Computed values

Within DFT (PBEsol), A15 GeNb3 (uniaxial [110] strain of -1.5%) is found to have a density of states within about 0.2 eV of the Fermi level of 1.281 states/eV per atom and a uniaxial stress, positive in tension of -1.711 GPa.
Within DFT (r2SCAN), GeHf2 (I4/mcm, tetragonal) (uniaxial [110] strain of +0.5%) is found to have a density of states within about 0.2 eV of the Fermi level of 0.322 states/eV per atom, an energy relative to the unstrained cell of 0.326 meV/atom and a uniaxial stress, positive in tension of 1.103 GPa.
Nb3Ti (P4/nmm, tetragonal) was studied in WC, where its density of states within about 0.2 eV of the Fermi level equals 1.706 states/eV per atom.
Within hybrid DFT (HSE06), TaW3Mo4 (Pmmm) (+1.5% biaxial strain in the (100) plane) is found to have a density of states within about 0.2 eV of the Fermi level of 0.398 states/eV per atom and a mean in-plane stress, positive in tension of 8.543 GPa.
Al4IrLa2Pd (Amm2, orthorhombic) was studied in r²SCAN+SOC, where its density of states within about 0.2 eV of the Fermi level equals 0.668 states/eV per atom.
Within DFT (LDA), GaIr3 (P4/mmm, tetragonal) is found to have a density of states within about 0.2 eV of the Fermi level of 0.852 states/eV per atom and a mean Fermi velocity of 4.401 10⁵ m/s.
Within N12, NbCd3 (Pm-3m) is found to have a density of states within about 0.2 eV of the Fermi level of 0.455 states/eV per atom and a mean Fermi velocity of 4.520 10⁵ m/s.
Within SCAN+rVV10, AgCu (Pm-3m, cubic) is found to have a density of states within about 0.2 eV of the Fermi level of 0.276 states/eV per atom and a mean Fermi velocity of 13.13 10⁵ m/s.